ordered Ga0.875Al0.125As (Fmm2), Sn-for-Ga substitution (Sn(Ga)) (site 1 of 3), 1 in 21 by hybrid DFT (HSE06) -> computed largest energy gap near the Fermi level 1.295 eV, computed energy gap between occupied and unoccupied states 0.000 eV
Sc2Se3 (Pnma) by PET-MAD-S 1.6 (machine-learned potential) -> enthalpy of formation -1.9 eV per atom
W2AlInO8 (Cm) by hybrid DFT (HSE06) -> calculated density 8.131 g/cc, average nearest-neighbor distance ⟨d_NN⟩ 1.933 angstrom, a 9.313 angstrom, b lattice parameter 5.930 angstrom, c lattice constant 4.723 angstrom, conventional-cell β 93.25 degrees
HfTaSi (P4/nmm), (100) surface plane, 11.3 Å film by SCAN+rVV10 -> electron work function 4.3 eV
Ti3Te (Pm-3n) by PBEsol+DMFT -> largest local d moment surviving at long times in the paramagnet 0.274 Bohr magnetons, max. d-shell μ_inst 1.699 Bohr magnetons, quasi-particle mass in units of the bare band mass 1.271
TaGe2 (P6222), (11-20) surface plane, 4.1 Å film by PET-MAD-S 1.6 (machine-learned potential) -> E_surf 1.4 J/m^2
MgCo4Ga3 (R-3m), (11-20) surface plane, 4.0 Å film by hybrid DFT (HSE06) (remark: doubtful) -> electron work function 3.9 eV
Pt2GeBi (Pbcm), (010) surface plane, 3.6 Å film by DFT (PBEsol) -> electron work function 4.6 eV